crystal	space group	method	remark	result	observed
SnS$_2$	R$\bar{3}$m	r²SCAN+rVV10	-	energy of formation -0.52 eV/atom	SnS2 (P-3m1): formation enthalpy -36.7 kcal/mol, or -0.53 eV/atom (298 K)
MnV2O5	Cmcm	r²SCAN+U	-	density 3.73 g/cm³; energy above competing phases 15 meV/atom	-
ScSbS$_3$	P2$_1$/m	r²SCAN+rVV10	without LO-TO splitting	top optical phonon 330 cm-1	-
ReWZr	Imma	r2SCAN	-	net moment 0.00 μB/atom	-